Calculated properties

compound; system; functional; remark; intrinsic coercive field for forward switching, from the steepest slope of the energy path [MV/cm]; intrinsic Ec from the steepest slope of the path (backward) [MV/cm]
ZrO₂ (polar orthorhombic Pca2₁) doped with Ga on 6.25% of the cation sublattice and charge-balanced by vacancies on 1.56% of O sites; (001) thin film, in-plane biaxial strain -2%, one Zr₃₀Ga₂O₆₃ quasirandom supercell, homogeneous ferroelectric switching with the path passing through the tetragonal polymorph; GGA-PBEsol; "the same calculation in r2SCAN+rVV10 missed its lab check; real films switch at far lower fields"; 10.7; 7.3